First-principles data

crystal & system & theory & remark & r(Si–Cl) (newly formed bond, product) [Å] & r(O–Cl) (newly formed bond, product) [Å] \\
\hline
noncrystalline SiO$_2$ surface with 4.1 OH per 100 Å² & etch step (*O)3SiCl + Cl2(g) → (*O)2SiCl2 + *OCl (Cl2 breaking the Si-O back bond), at the silicon atom originally bound to oxygen at 1.61, 1.63 and 1.64 Å and to chlorine at 2.01 Å, with the 1.64 Å bond being cleaved, 1.45 nm² slab model & r2SCAN+rVV10 & one patch of a glass that a learned potential made; one site of one small amorphous model; the surface is metastable, as it has a lower form & 2.02 & 1.69 \\